Computed values

With r2SCAN+rVV10, we obtain for PbSO (P2₁2₁2) a cell parameter a of 4.806 angstrom, a b-axis length of 5.932 angstrom, a c of 8.739 angstrom, a D_calc of 6.805 g cm⁻³ and an average nearest-neighbor distance of 2.110 angstrom.
Calculations on ZrTiPd₂Cu₂In₂ (P4̄m2) with PBEsol yield a bulk modulus B_0 of 147 GPa.
With PBEsol, we obtain for Ca3GeF2 (Cmcm) a transverse sound velocity v_t of the polycrystalline aggregate of 2.925 km/s and a Debye temperature from elastic wave velocities of 350.5 K.
Calculations on 2H-SnS₂ (P3̄m1) (at 1.5 GPa) with N12-SX yield a calculated minimum direct energy gap of 2.837 eV. Measurements on SnS2 (CdI2 type (C6), P-3m1) at ambient pressure find a smallest direct gap of 2.88 eV (direct transition, optical absorption).
With MS2, we obtain for MoP (P-6m2) (+1% biaxial strain in the (0001) plane) an average DOS within approximately ±0.2 eV of the Fermi level of 0.412 states/eV per atom, a Fermi-surface average of v_F of 5.900 10⁵ m/s, a strain energy per atom of 3.395 meV atom⁻¹ and a ⟨σ_∥⟩ (tension positive) of 3.699 GPa.
With r2SCAN+D3(BJ), we obtain for MgZn₃Se₄ (P4̄m2) a conduction-band effective mass of 0.15 m_e.
Calculations on B₃N₂P (C222) (at 3 GPa) with LC-ωPBE yield a calculated energy gap of 7.49 eV.
With r2SCAN, we obtain for Hg3STe2 (P3m1) a lowest zone-centre optic mode frequency (negative when imaginary) of 14.73 cm⁻¹.
Calculations on CaGe₄O₉ (C2) with PBE0-1/3 yield a calculated minimum direct energy gap of 6.779 eV.
Calculations on TaInS₂ (P6̄m2) with r2SCAN yield a V/N of 20.9 Å³/atom.
With PBEsol, we obtain for Y₄AsBiSb₂ (Cmmm) (-3.6% biaxial strain in the (001) plane) (remark: without LO-TO splitting) a highest optical phonon frequency at Γ of 226 cm⁻¹.
With PBEsol, we obtain for Ti2MoCu (P4/mmm) (on the lattice of Ti2MoAl) a phonon contribution to the basal-plane electrical resistivity at 300 K of 35.26 μΩ-cm, an e-ph resistivity at 300 K (I ∥ c) of 30.14 μΩ-cm, an electron-phonon coupling parameter of 0.604 and a mean free path l_e of conduction electrons at 300 K of 3.114 nm.
Calculations on Sc₂S (P6₃/mmc) with r2SCAN yield a (ρλ)_c of 7.672 10⁻¹⁶ Ω m².
With r2SCAN, we obtain for AgNa2BiBr6 (R3) (on the lattice of KNa2BiBr6) an average nearest-neighbor distance of 2.945 angstrom and an average nearest-neighbor distance at the 6-coordinate Ag site of 2.980 angstrom.
Calculations on Rb2ZnGeSe4 (I-42m) (-2% biaxial strain in the (100) plane) with PBEsol yield a V/N of 26.6 Å³/atom.
With r2SCAN, we obtain for RbLiCdO2 (C2/m) (+3% biaxial strain in the (001) plane) a V/N of 16.8 Å³/atom.